| Formula | Space group | Functional | Mean interband ε2 from 800 to 2500 nm |
|---|---|---|---|
| BaPdGe2 | Pmmn, no. 59 | r2SCAN | 12 |
| PdPtAgAl | P4mm | r2SCAN | 22 |
| MgNi2Sn | P63/mmc, no. 194 | r2SCAN | 14 |
| ScHf2B6 | P6/mmm, no. 191 | r2SCAN | 6.9 |
| Y4GaTe2Se | P2/m, no. 10 | r2SCAN+rVV10 | 13 |
| Y3Ir2Cu2Si4 | Immm, no. 71 | r2SCAN | 22 |
| K4Au7Ge2 | R-3m, no. 166 | r2SCAN | 14 |
| Ag3Bi3AlS8 | R-3m, no. 166 | r2SCAN | 4.0 |
| Pd8Ga2Ge | C2/m | r2SCAN | 37 |
| Ti2V4Al3C3 | C2/c, no. 15 | r2SCAN | 30 |
| Y4Co3Al16 | P4/mmm | r2SCAN | 34 |
| Sc2Ni3Zn2 | R-3m | r2SCAN | 33 |
| ScGe | Cmcm, no. 63 | r2SCAN | 20 |
| HfZnGa | P63/mmc, no. 194 | r2SCAN | 20 |
| Sr2RuRh3Si4 | P-4m2, no. 115 | r2SCAN | 21 |
| Ru3Ir5 | Pmm2, no. 25 | r2SCAN | 60 |